Computed values

crystal	case	theory	remark	Bader charge of Ir (ground state) [e]	Bader charge of Ir (with the core hole, counting its charge) [e]
adsorbate-free Ir(111)	surface Ir atom (bonded to 9 Ir, and to O of the adsorbate; 0.1 Å above the adsorbate-free surface's top heavy atom) beside the adsorbed product of the step MoO2Cl* → MoO2* + Cl* (earlier: MoO2Cl2 dissociates at its bond to Cl), coverage 0.98 per nm²	r2SCAN on r2SCAN+rVV10 geometries	the product may have lower forms	0.16	-0.01